Q: What does r2SCAN+U give for SrCa3V4O12 (Pm)?
A: The dE_g/dP is -14.5 meV/GPa, the theoretical hydrostatic deformation potential of the gap (dE_g/dlnV) is 2.64 eV, the logarithmic derivative of the magnetic moment with respect to volume is 0.68 and the bulk modulus −V(∂P/∂V) is 181 GPa.

Q: What does r2SCAN+rVV10 give for Ba2BeNpSe5 (Cmc21)?
A: The mean atomic volume is 28.4 Å³/atom.

Q: What does DFT (r2SCAN) give for rhombohedral Ni3Au2Al2 (#166)?
A: The DOS at the Fermi level (SOC included) is 0.50 per eV per atom.

Task: estimate the DFT (r2SCAN) result for tetragonal Zr2InAl2 (#127).
Answer: avg. Bader vol. (Zr) 17.5 Å³, avg. Bader vol. (In) 26.4 Å³ and avg. Bader vol. (Al) 17.9 Å³